Computed values

otherwise adsorbate-free GaAs(110) surface, reaction Ga(CH3)2* → GaCH3* + CH3* (decomposition of an adsorbed fragment; the group's CH3 moves to a surface Ga atom that is bonded to its site, and its Ga atom bonds to a surface As atom that is two bonds from its site) at two bonded surface atoms (Ga-CH3 and As-Ga(CH3)2), cell cross-section 1.35 nm² parallel to the surface by r2SCAN+rVV10 => Bader charge of the reacting As atom at the transition state -0.83 e, Bader charge of the reacting C atom at the transition state -0.54 e